amorphous (SiO2)0.889(B2O3)0.083(Al2O3)0.028
functional: DFT (r2SCAN)
remark: a learned potential made the glass
static relative permittivity: 3.77

amorphous Bi51Pb49 oxide
functional: DFT (r2SCAN)
remark: a learned potential made the glass
static relative permittivity: 20.7

amorphous As12Te50Se38
functional: r2SCAN+rVV10
remark: a learned potential made the glass
gravimetric density: 5.178 g/cm^3
Young's modulus: 16.8 GPa
⟨CN⟩: 2.24
mean nearest-neighbour bond distance: 2.617 Å
ΔE_form: 0.0717 eV/atom

amorphous Si44Ta32Zr24 oxide
functional: DFT (r2SCAN)
remark: a learned potential made the glass
static relative permittivity: 9.90

amorphous (SiO2)0.439(BaO)0.405(B2O3)0.156
functional: r2SCAN+rVV10
remark: a learned potential made the glass
gravimetric density: 3.806 g/cm^3
Young's modulus: 46.4 GPa
average cation coordination: 5.14
mean nearest-neighbour bond distance: 2.227 Å
ΔE_form: -3.03 eV/atom

amorphous (ZrO2)0.76(SiO2)0.24
functional: DFT (r2SCAN)
remark: a learned potential made the glass
static relative permittivity: 16.2

amorphous Ge40Si6Sb14Te30.8Se9.2 (at.%)
functional: a learned potential
specific mass: 5.152 g/cm^3
atomic number density ρ0: 32.89 atoms/nm³
⟨r⟩: 3.195

amorphous (Al2O3)0.333(MgO)0.533(SiO2)0.133
functional: r2SCAN+rVV10
remark: a learned potential made the glass
gravimetric density: 2.967 g/cm^3
Young's modulus: 122 GPa
average cation coordination: 4.51
mean nearest-neighbour bond distance: 1.877 Å
ΔE_form: -3.10 eV/atom

amorphous Sn5Se83S12
functional: r2SCAN+rVV10
remark: a learned potential made the glass
gravimetric density: 4.014 g/cm^3
Young's modulus: 11.7 GPa
⟨CN⟩: 2.11
mean nearest-neighbour bond distance: 2.369 Å
ΔE_form: 0.0592 eV/atom

amorphous (HfO2)0.621(Y2O3)0.214(La2O3)0.166
functional: r2SCAN+rVV10
remark: a learned potential made the glass
gravimetric density: 7.470 g/cm^3
Young's modulus: 129 GPa
average cation coordination: 6.56
mean nearest-neighbour bond distance: 2.270 Å
ΔE_form: -3.80 eV/atom

amorphous Si46N40H14 (density 2.864 g/cm³)
functional: r2SCAN+rVV10
remark: a learned potential made the glass
Young's modulus: 211 GPa
⟨CN⟩: 3.57
mean nearest-neighbour bond distance: 1.848 Å
ΔE_form: -0.649 eV/atom
P: 4.4 GPa

amorphous (HfO2)0.872(SiO2)0.103(Ta2O5)0.026
functional: r2SCAN with HSE06's shift
remark: a learned potential made the glass
calculated band gap energy by the Tauc method: 5.33 eV
refractive index n at λ = 633 nm: 2.079

amorphous (Al2O3)0.419(SiO2)0.529(Y2O3)0.051
functional: r2SCAN+rVV10
remark: a learned potential made the glass
gravimetric density: 2.961 g/cm^3
Young's modulus: 107 GPa
average cation coordination: 4.39
mean nearest-neighbour bond distance: 1.791 Å
ΔE_form: -3.15 eV/atom

amorphous ZrO2–HfO2 (86 mol% ZrO2, 14 mol% HfO2)
functional: r2SCAN with HSE06's shift
remark: a learned potential made the glass
calculated band gap energy by the Tauc method: 5.09 eV
refractive index n at λ = 633 nm: 2.185

amorphous (In2O3)0.449(HfO2)0.435(SnO2)0.116
functional: r2SCAN with HSE06's shift
remark: a learned potential made the glass
refractive index n at λ = 633 nm: 2.072

glassy Zr-Al-Hf-Y-O (cation ratio Zr:Al:Hf:Y = 47:31:11:11)
functional: DFT (r2SCAN)
remark: a learned potential made the glass
static relative permittivity: 16.8